Calculated properties

Mo(HF)(NH)F4 adsorbed on Mo/N-terminated β-Mo2N(001) / rev-vdW-DF2 (remark: a bond is so stretched that an adsorbate may be little more than its pieces; some starts fell apart, so it may be short-lived) / smallest bond length between Mo of the adsorbate and N of the surface: 2.09 angstrom / minimum Mo-Mo bond length between adsorbate and surface: 2.88 angstrom / smallest bond length between F of the adsorbate and Mo of the surface: 2.07 angstrom / smallest bond length between N of the adsorbate and Mo of the surface: 2.09 angstrom / d(F–H) in the adsorbate: 0.96 angstrom / longest Mo–F bond in the adsorbed species: 2.13 angstrom